Crystal  Functional  Remark  Thermochemical threshold energy at 0 K [eV]
gas-phase electron–Ta(O)H collision process yielding the TaO⁺ fragment ion, a neutral H atom and 2 free electrons  CCSD(T)//ωB97X-D3(BJ)  not checked against measurements; a ground state's spin is unsure  10.36